Simulation summary

amorphous SiO2 with 4.1 OH per nm², reaction [C2H3O2]* + HfI4 → I* + [C2H3O2]HfI3 at a full inhibitor layer of acetic acid (bound by AcOH + OH* → C2H3O2* + H2O; 3.4 per nm²), 1.45 nm² cell, gas at 10 Pa
functional: transition-state theory on ωB97M-V//r2SCAN+rVV10
remark: not checked against measurements; one patch of a glass that a learned potential made; the slab has a lower form; with estimated vibrations
common logarithm of the net per-site reaction rate in s⁻¹ at 150 °C, competition from other reactions ignored: -11.6
common logarithm of the net per-site reaction rate in s⁻¹ at 250 °C, competition from other reactions ignored: -6.9
common logarithm of the net per-site reaction rate in s⁻¹ at 350 °C, competition from other reactions ignored: -4.2

reduced-density amorphous InGaZnO$_{4}$ (ρ = 5.53 g cm⁻³), In atom (neighbours O at 2.03, 2.08, 2.18 and 2.23 Å; H at 1.94 Å; nearest metal In at 3.06 Å; 1.94 Å from the defect) at an O vacancy holding one H (charge +1; as H on metal; the missing O was bonded to 4 In; nearest metals In at 2.2 Å, In at 2.3 Å, In at 2.5 Å, In at 2.5 Å and Ga at 3.5 Å)
functional: r2SCAN ΔSCF
remark: not checked against measurements; a learned potential made the glass; without the cell's charged background, about 0.2 eV higher per unit of positive charge
In 3d XPS binding energy shift vs. the mean over In atoms in the defect-free film: 0.46 eV

monoclinic hafnia, N in an interstitial position complexed with F at the O position ($\mathrm{N_{i}}$–$\mathrm{F_{O}}$), lowest formation energy configuration for each q
functional: DD-r2SCAN
remark: the pair may not be bound; the supercell may bias an open shell's anisotropy; not checked against measurements
formation energy shift per percent of tensile biaxial (001) strain, q = +3, at E$_{F}$ = E$_{V}$: -86 meV/%
strain derivative of the defect formation energy under uniaxial tension along [100], charge state +3, Fermi level at the VBM: 39 meV/%